compound  case  functional  remark  result
Si–Si bond cleavage in the silicon cluster model SiH(SiH3)(OH)-SiH3 by OH⁻ in the presence of N(CH3)4⁺ in aqueous solution  associative mechanism, 3 additional explicit waters, preformed etchant complex at 1 mol/L  ωB97M-V/C-PCM//B3LYP-D4  this method missed its lab check; the change with temperature is unreliable  log10 k (Eyring, per bond, k in s⁻¹, 80 °C, 1 M preassociated etchant) 4.7
the aqueous cleavage of the Si-N bond of Si(NH2)3-NH2 (a cluster model of silicon nitride) by OH⁻  1 further explicit water, etchant at 1 mol/L, associative path  r2SCAN-D4/SMD//B3LYP-D4  this method missed its lab check; the change with temperature is unreliable; with so few waters the barrier may be far off; ωB97M-V's Si-N barriers are far below those from measured etch rates  log10 k (Eyring, per bond, k in s⁻¹, 80 °C, 1 M etchant) 2.6
the aqueous oxidation of the Si-H bond of Si(OH)-H on an edge of a ten-atom cage cut from silicon and capped with H, as on a (100) face (a cluster model of silicon) by ClO⁻  3 further explicit waters, etchant at 1 mol/L, multistep oxidation  LC-ωPBE-D3(BJ)/SMD//B3LYP-D4  this method missed its lab check; the change with temperature is unreliable; only the oxidant's O transfer was searched, and its Cl transfer may be much faster  log10 k (Eyring, per bond, k in s⁻¹, 80 °C, 1 M etchant) -2.3
the aqueous cleavage of the Si-Si bond of SiH2F-SiH3 (a cluster model of silicon) by F⁻ with NH4⁺  3 further explicit waters, etchant at 1 mol/L, its parts already together, associative path  DLPNO-CCSD(T)/CBS//B3LYP-D4 plus ωB97M-V/SMD solvation  this method missed its lab check; the change with temperature is unreliable  log10 k (Eyring, per bond, k in s⁻¹, 80 °C, 1 M preassociated etchant) 1.1
oxidation by CH3C(O)OOH(aq) of the Si-C bond of the Si(OSiH3)2(OH)-CH3 cluster, a model of low-k organosilicate  1 M etchant, +3 explicit H2O, multi-step oxidation  ωB97M-V/C-PCM//B3LYP-D4  this method missed its lab check; the change with temperature is unreliable; probably too high, as this functional overestimates saddles with a long O-O bond  log10 k (Eyring, per bond, k in s⁻¹, 80 °C, 1 M etchant) -13.7
the aqueous cleavage of the Si-C bond of Si(OH)3-CH3 (a cluster model of a low-k organosilicate) by HF2⁻  6 further explicit waters, etchant at 1 mol/L, associative path  r2SCAN-D4/SMD//B3LYP-D4  this method missed its lab check; the change with temperature is unreliable  log10 k (Eyring, per bond, k in s⁻¹, 80 °C, 1 M etchant) -9.2
HF attack on a MoO2(OH)-OMoO2OH cluster representing MoO3 with Mo–O bond rupture in aqueous medium  4 extra explicit H2O, [etchant] = 1 M, incoming ligand coordinates to the metal first  ωB97M-V/C-PCM//B3LYP-D4  this method missed its lab check; the change with temperature is unreliable; the metal has fewer neighbors than in many solids, so may react far more easily than its film; the metal may hold too few waters; ωB97M-V's barriers on metals are below measured ones; forms with a further bridge, which can be much lower, were left out  log10 k (Eyring, per bond, k in s⁻¹, 80 °C, 1 M etchant) 4.8
aqueous PAA + HF oxidation of the Si–Ge bond of SiH(GeH3)(OH)–GeH3, a SiGe cluster model  nonconcerted oxidation, 3 additional explicit H₂O, 1 M preformed etchant complex  PBE0-D3(BJ)/SMD//B3LYP-D4  this method missed its lab check; the change with temperature is unreliable; ωB97M-V's barriers for Ge and SiGe are far above those from measured etch rates  log10 k (Eyring, per bond, k in s⁻¹, 80 °C, 1 M preassociated etchant) 0.9
aqueous-phase oxidation of the Si-H bond of an edge Si(OH)-H unit of a Si₁₀ cage cut from crystalline silicon and terminated with H, as on Si(100), by HCl-containing H2O2  nonconcerted oxidation, 3 additional explicit H₂O, 1 M preformed etchant complex  ωB97M-V/C-PCM//B3LYP-D4  this method missed its lab check; the change with temperature is unreliable  log10 k (Eyring, per bond, k in s⁻¹, 80 °C, 1 M preassociated etchant) -5.0
HF attack on a TaO(OH)2-OTaO(OH)2 cluster representing Ta2O5 with Ta–O bond rupture in aqueous medium  etchant at 1 mol/L, no additional explicit waters, path with prior binding of the new group to the metal  ωB97M-V/C-PCM//B3LYP-D4  this method missed its lab check; the change with temperature is unreliable; the metal has fewer neighbors than in many solids, so may react far more easily than its film; the metal may hold too few waters; ωB97M-V's barriers on metals are below measured ones; forms with a further bridge, which can be much lower, were left out  log10 k (Eyring, per bond, k in s⁻¹, 80 °C, 1 M etchant) -0.1
the aqueous oxidation of the Ge-Ge bond of GeH(OH)2-GeH3 (a cluster model of germanium) by H2O2 with HF  3 further explicit waters, etchant at 1 mol/L, its parts already together, multistep oxidation  LC-ωPBE-D3(BJ)/SMD//B3LYP-D4  this method missed its lab check; the change with temperature is unreliable; ωB97M-V's barriers for Ge and SiGe are far above those from measured etch rates  log10 k (Eyring, per bond, k in s⁻¹, 80 °C, 1 M preassociated etchant) -10.2
OH⁻ attack on the Si-O bond of Si(OH)2F-OH in water  3 additional explicit H₂O, etchant at 1 mol L⁻¹, associative reaction path  DLPNO-CCSD(T)/CBS//B3LYP-D4 plus ωB97M-V/SMD solvation  this method missed its lab check; the change with temperature is unreliable  log10 k (Eyring, per bond, k in s⁻¹, 80 °C, 1 M etchant) 4.6
the aqueous cleavage of the Ge-O bond of Ge(OGeH3)(OH)2-OGeH3 (a cluster model of GeO2) by HF with H3O⁺  3 further explicit waters, etchant at 1 mol/L, its parts already together, associative path  r2SCAN-D4/SMD//B3LYP-D4  this method missed its lab check; the change with temperature is unreliable  log10 k (Eyring, per bond, k in s⁻¹, 80 °C, 1 M preassociated etchant) 7.1
aqueous cleavage of the Ge-Ge bond of Ge(OGeH3)2(GeH3)-GeH3 (a cluster model of germanium under its native oxide) by water  +3 explicit H2O, pure H2O, associative  PBE0-D3(BJ)/SMD//B3LYP-D4  this method missed its lab check; the change with temperature is unreliable; ωB97M-V's barriers for Ge and SiGe are far above those from measured etch rates  log10 of the reaction rate per bond in 1/s from the Eyring equation for pure water at 80 °C -8.5; log10 of the reaction rate per bond in 1/s from the Eyring equation for pure water at 160 °C -6.3
aqueous cleavage of the Si-O bond of Si(CH=CH2)(CH3)2-OSiH3 (a cluster model of a silylated oxide or low-k film) by HF with H3O⁺  microsolvated by 3 additional H2O, c(preassociated etchant) = 1 mol/L, direct path without an adduct  ωB97M-V/C-PCM//B3LYP-D4  this method missed its lab check; the change with temperature is unreliable  log10 k (Eyring, per bond, k in s⁻¹, 80 °C, 1 M preassociated etchant) -0.9
Si-C bond-breaking step in wet etching of low-k SiCOH (modeled by the Si(OH)F2-CH3 cluster) by aqueous NH2O⁻  3 additional explicit H₂O, etchant at 1 mol L⁻¹, associative reaction path  ωB97M-V/C-PCM//B3LYP-D4  this method missed its lab check; the change with temperature is unreliable  log10 k (Eyring, per bond, k in s⁻¹, 80 °C, 1 M etchant) -6.5
cleavage of the Si-O bond in Si(CF3)(OH)2-OSiH3 by aqueous OH⁻, a cluster model for low-k dielectrics and silane monolayers  3 additional explicit H₂O, etchant at 1 mol L⁻¹, associative reaction path  PBE0-D3(BJ)/SMD//B3LYP-D4  this method missed its lab check; the change with temperature is unreliable  log10 k (Eyring, per bond, k in s⁻¹, 80 °C, 1 M etchant) 4.8
aqueous cleavage of the Si-P bond in SiF3-PH2 (cluster model of phosphorus-doped silicon) by HF2⁻  3 additional explicit H₂O, etchant at 1 mol L⁻¹, associative reaction path  r2SCAN-D4/SMD//B3LYP-D4  this method missed its lab check; the change with temperature is unreliable; rough, as its top isn't a saddle  log10 k (Eyring, per bond, k in s⁻¹, 80 °C, 1 M etchant) 7.0
aqueous cleavage of the Ge-Ge bond of GeH-Ge at a corner of a ten-atom cage cut from germanium and capped with H, as on a (111) face (a cluster model of germanium) by water  in neat water with 3 additional explicit waters, direct route without adduct formation  PBE0-D3(BJ)/SMD//B3LYP-D4  this method missed its lab check; the change with temperature is unreliable; rough, as its top isn't a saddle; ωB97M-V's barriers for Ge and SiGe are far above those from measured etch rates  log10 of the reaction rate per bond in 1/s from the Eyring equation for pure water at 80 °C -13.4; log10 of the reaction rate per bond in 1/s from the Eyring equation for pure water at 160 °C -10.0
reaction of the H2PO4⁻ anion with Si(CH3)(OH)2–NHSiH3 (model compound for SiCN) that cleaves the Si–N linkage in water  3 additional explicit H₂O, etchant at 1 mol L⁻¹, associative reaction path  PBE0-D3(BJ)/SMD//B3LYP-D4  this method missed its lab check; the change with temperature is unreliable; ωB97M-V's Si-N barriers are far below those from measured etch rates  log10 k (Eyring, per bond, k in s⁻¹, 80 °C, 1 M etchant) 1.5; log10 k (Eyring, per bond, k in s⁻¹, 160 °C, 1 M etchant) 1.5
reaction of the OH⁻ anion with In(OH)2(H2O)–PH2 (model compound for InP) that cleaves the In–P linkage in water  3 additional explicit water molecules, 1 M etchant, hydrolysis  ωB97M-V/C-PCM//B3LYP-D4  this method missed its lab check; the change with temperature is unreliable; the metal has fewer neighbors than in many solids, so may react far more easily than its film; the metal may hold too few waters; ωB97M-V's barriers on metals are below measured ones  log10 k (Eyring, per bond, k in s⁻¹, 80 °C, 1 M etchant) -3.1
the aqueous oxidation of the Si-Si bond of SiF2-Si on an edge of a ten-atom cage cut from silicon and capped with H, as on a (100) face (a cluster model of silicon) by H2O2 with NH3  3 further explicit waters, etchant at 1 mol/L, its parts already together, multistep oxidation  r2SCAN-D4/SMD//B3LYP-D4  this method missed its lab check; the change with temperature is unreliable  log10 k (Eyring, per bond, k in s⁻¹, 80 °C, 1 M preassociated etchant) 6.6
rupture of the Si–N bond of Si(CH3)(NH2)2-NHSiH3 (a molecular model of SiCN) in water on attack by HO2⁻ (whose O–O linkage stays intact)  3 additional explicit H₂O, etchant at 1 mol L⁻¹, associative reaction path  PBE0-D3(BJ)/SMD//B3LYP-D4  this method missed its lab check; the change with temperature is unreliable; ωB97M-V's Si-N barriers are far below those from measured etch rates  log10 k (Eyring, per bond, k in s⁻¹, 80 °C, 1 M etchant) 1.5
aqueous Si-N bond scission in Si(SiH3)3-NHSiH3, a silicon-rich nitride cluster, by the OH⁻ anion  3 additional explicit H₂O, etchant at 1 mol L⁻¹, associative reaction path  ωB97M-V/C-PCM//B3LYP-D4  this method missed its lab check; the change with temperature is unreliable; ωB97M-V's Si-N barriers are far below those from measured etch rates  log10 k (Eyring, per bond, k in s⁻¹, 80 °C, 1 M etchant) 2.2